DFT results

rhombohedral HSSeTa (R3m) / r²SCAN+rVV10 / density of states effective mass for electrons: 2.1 m0 / electron effective density of states (Nc) at room temperature: 7.4e+19 per cm³ / spacing of the two lowest CBs: 0.76 eV / hole effective mass: 0.76 m0 / valence-band density-of-states effective mass: 2.6 m0 / VB effective density of states at room temperature: 1e+20 per cm³